DFT results

Within RPBE, oxygen vacancy near the a-SiO$_{2}$/a-InGaZnO$_{4}$ interface (model 2) (6.6 Å into the amorphous InGaZnO4 from interface 1, total charge 0, reaction: the O vacancy + H2 → 2 H on its cations) (remark: one path at one site in one model; not checked against measurements) is found to have an energy of the initial state relative to the neutral site alone and H2 in the gas of 0.96 eV, an energy of the transition state relative to the neutral site alone and H2 in the gas of 2.24 eV and an energy of the final state relative to the neutral site alone and H2 in the gas of 0.68 eV.